First-principles data

| Crystal | Space group | System | Functional | Remark | Result |
|---|---|---|---|---|---|
| orthorhombic SiGe₇ | Pmm2 | -0.5% biaxial strain in the (001) plane | Tersoff (force field) | - | strain energy 0.632 meV/atom; direction-averaged in-plane stress σ_ip (positive for tension) -0.912 GPa |
| Hf2ZrS6 | - | sheet, +1% biaxial strain in its plane | DFT (PBE) | doubtful | electron effective mass m* 0.48 m0 |